{"compound": "atomic H adsorbed on Ir(111) precovered with 23.3 B per nm²", "system": "1.03 nm² cell", "method": "rev-vdW-DF2", "remark": "the search may have missed a lower arrangement of the layer", "net Bader charge on the adsorbate [e]": -0.55, "work function change on adsorption [eV]": 0.09, "highest harmonic wavenumber of the adsorbate [cm-1]": 2461}
{"compound": "clean Si(001)-2×1 with −1.5% in-plane biaxial strain", "system": "reaction S (adatom) + Si (top layer) → S (top layer) + Si (adatom) (incorporation of an adatom), 2.29 nm² cell", "method": "rev-vdW-DF2//r2SCAN+rVV10", "remark": "not checked against measurements", "incorporation energy (negative if favourable) [eV]": 0.41}
{"compound": "single gas-phase pair of neutral Cu and Re atoms", "system": "lowest electronic state found, the interaction energy over the bare nuclei's repulsion", "method": "scalar-relativistic r2SCAN", "remark": "not checked against measurements", "screening function (0.35 Å apart)": 0.0857, "screening function (0.4 Å apart)": 0.0661, "screening function (0.45 Å apart)": 0.0519, "screening function (0.5 Å apart)": 0.0414, "screening function (0.6 Å apart)": 0.0264, "screening function (0.7 Å apart)": 0.0167}
{"compound": "reaction C2* → 2 C* on Sc/Si-terminated ScSi(010) (axes c < a < b)", "method": "rev-vdW-DF2", "C-C distance in the transition state (breaking bond) [Å]": 2.31, "magnitude of the transition state's imaginary frequency (rigid slab) [cm-1]": 200, "net Bader charge on the adsorbate in the transition state [e]": -3.09, "zero-point correction to the forward barrier [eV]": -0.06}
{"compound": "gaseous SiOF(OH)", "system": "name: fluoro(hydroxo)oxosilicon", "method": "CCSD(T)//ωB97X-D3(BJ)", "remark": "not checked against measurements", "vertical ionization energy [eV]": 11.68, "adiabatic ionization energy [eV]": 11.03, "vertical electron affinity [eV]": 0.27, "adiabatic electron affinity [eV]": 1.02, "anion vertical detachment energy [eV]": 2.29}
{"compound": "amorphous InGaZnO4 (cooled at 270 K/ps)", "system": "O atom (bonded to 1 In and 3 Zn; 3.99 Å from the defect) at interstitial H (charge -1; as a hydroxyl; nearest metals Zn at 2.4 Å, Ga at 2.4 Å, Ga at 2.8 Å, Ga at 3.4 Å and Ga at 3.6 Å)", "method": "DFT (r2SCAN)", "remark": "not checked against measurements; a learned potential made the glass; metals trap two of the electrons, and in HSE06 such forms are almost never as stable as charge +1; includes a lasting rearrangement of the glass; without the cell's charged background, about 0.2 eV higher per unit of positive charge; with the core hole its sign may differ", "initial-state O 1s binding-energy shift (relative to its element's mean in the defect-free film) [eV]": 0.05, "initial-state O 1s binding-energy shift (relative to the same atom without the defect) [eV]": 0.09}
{"compound": "cleavage of the Si–Cl bond by water, assisted by H₃PO₄, in the Si(SiH₃)₃–Cl cluster model of halogen-etched silicon in aqueous solution", "system": "3 further explicit waters, etchant at 1 mol/L, associative path", "method": "ωB97M-V/SMD//B3LYP-D4", "remark": "this method missed its lab check", "electronic energy of the reactant complex relative to the separated reactants [kJ/mol]": -34.4, "electronic energy of the first transition state relative to the separated reactants (Si-O forms) [kJ/mol]": -29.0, "electronic energy of the intermediate relative to the separated reactants (adduct) [kJ/mol]": -33.5, "electronic energy of the second transition state relative to the separated reactants (Si-Cl breaks and H transfer) [kJ/mol]": -22.9, "electronic energy of the product complex relative to the separated reactants [kJ/mol]": -38.9}
{"compound": "bare W(110) slab", "system": "N atom (in C8H23N4Ti; bonded to 2 C and Ti, and to W of the surface; one of 3 alike) of reacted Ti(NMe2)4 (split into C8H23N4Ti (on W) and H (on W)), coverage 0.88 per nm²", "method": "RPBE ΔSCF on r2SCAN+rVV10 geometries", "remark": "not checked against measurements; other products may be lower", "core-level N 1s binding-energy shift (relative to N bonded to 2 C and Ti in gaseous Ti(NMe2)4, after adding the adsorbate-free surface's work function) [eV]": 0.75}
{"compound": "gaseous NFCl", "system": "name: chlorofluoronitrogen", "method": "ωB97X-D3(BJ)", "N-F distance [Å]": 1.357, "N-Cl distance [Å]": 1.683, "Cl-N-F angle [degrees]": 107}
{"compound": "amorphous InGaZnO_x (In/Ga/Zn molar ratio 2/3/1)", "system": "In atom (neighbours O at 2.10, 2.15, 2.20, 2.21, 2.21 and 2.31 Å; nearest metal Ga at 2.88 Å; 4.53 Å from the defect) at an O vacancy (charge +1; the missing O was bonded to 2 In and 1 Ga; nearest metals Ga at 1.6 Å, In at 2.5 Å, In at 2.6 Å, Zn at 2.9 Å and Ga at 2.9 Å)", "method": "LAK on r2SCAN geometries", "remark": "a learned potential made the glass; this form is never the stable one in HSE06", "net s spin on the atom (in its PAW sphere) [electrons]": 0.002, "net p spin on the atom (in its PAW sphere) [electrons]": 0.001, "net d spin on the atom (in its PAW sphere) [electrons]": 0.000}
{"compound": "reaction Ti(N(CH3)2)3(NH3)(Cp)* → Ti(N(CH3)2)2(NH3)(Cp)* + N(CH3)2* on N/Ti-terminated TiN(100)", "method": "r2SCAN+rVV10//rev-vdW-DF2", "remark": "the same calculation in rev-vdW-DF2 missed its lab check; only an estimate, as no saddle converged", "activation barrier from the adsorbed reactant [eV]": 1.34}
{"compound": "In–N bond cleavage in InCl₂(H₂O)-NH₂ (a cluster model of InN) by H₃PO₄ in aqueous solution", "system": "3 further explicit waters, etchant at 1 mol/L, a path on which the metal first binds the new group", "method": "ωB97M-V/SMD//B3LYP-D4", "remark": "this method missed its lab check; includes the metal's uptake of water; the metal may hold too few waters", "electronic energy of the reactant complex relative to the separated reactants [kJ/mol]": -118.4, "electronic energy of the first transition state relative to the separated reactants (In-O forms) [kJ/mol]": -90.2, "electronic energy of the intermediate relative to the separated reactants (with the bond whole and a new group other than water on the metal) [kJ/mol]": -133.3, "electronic energy of the second transition state relative to the separated reactants (In-N breaks) [kJ/mol]": -61.9, "electronic energy of the product complex relative to the separated reactants [kJ/mol]": -121.7}
{"compound": "surface reaction Ru(C₂H₅)* + O* ⟶ Ru(CH₃CH)* + OH* on the Ru(0001) slab", "method": "rev-vdW-DF2", "C-H distance in the transition state (breaking bond) [Å]": 1.40, "H-O distance in the transition state (forming bond) [Å]": 1.26, "magnitude of the transition state's imaginary frequency (rigid slab) [cm-1]": 1451, "net Bader charge on the adsorbate in the transition state [e]": -0.78, "zero-point correction to the forward barrier [eV]": -0.16}
{"compound": "vitreous Ta₂O₅", "system": "one H2 molecule, at one cell's lowest site, centred 2.66 Å from the nearest atom of the undisturbed glass, closest contact H to O 2.41 Å, at rest", "method": "r2SCAN+rVV10", "remark": "a learned potential made the glass", "Bader charge of the molecule [e]": 0.00, "bond length in the molecule [Å]": 0.750, "largest displacement of an atom of the glass [Å]": 0.11, "strain energy of the glass [eV]": 0.02}
{"compound": "amorphous Al₂O₃ with 7.2 OH per 100 Å² of surface", "system": "dicarbonyl(methylcyclopentadienyl)(nitrosyl)molybdenum adsorbed on a full inhibitor layer of aniline (bound by aniline + OH* → C6H6N* + H2O; 4.5 per nm²), 1.11 nm² cell", "method": "transition-state theory on r2SCAN+rVV10", "remark": "not checked against measurements; one patch of a glass that a learned potential made; the slab has a lower form; with estimated vibrations", "log10 of the rate constant of molecular desorption in s⁻¹ (150 °C)": 12.2}
{"compound": "F loss from adsorbed Mo(NH)F to give Mo(NH)* and F* on β-Mo₂N(001) with Mo/N termination", "method": "harmonic transition-state theory on optB88-vdW//rev-vdW-DF2", "remark": "the same calculation in rev-vdW-DF2 missed its lab check on barriers; the program warned about an electronic state", "log10 of the backward rate constant in s⁻¹ (300 °C, per site at unit coverages)": 10.7}